Simulation summary

Compound	Functional	Result
Mo(321) with adsorbed CO	rev-vdW-DF2	zero-point energy change on adsorption 0.03 eV; net Bader charge on the adsorbate -1.11 e; work function change on adsorption (one adsorbate per 1.11 nm²) 0.15 eV; highest harmonic wavenumber of the adsorbate 1228 cm-1
cyclo-CH₂CH₂CH₂CH₂CH₂_ads at the Ru(10-15) surface	rev-vdW-DF2	zero-point energy change on adsorption -0.05 eV; net Bader charge on the adsorbate 0.01 e; work function change on adsorption (one adsorbate per 1.35 nm²) -0.62 eV; highest harmonic wavenumber of the adsorbate 3000 cm-1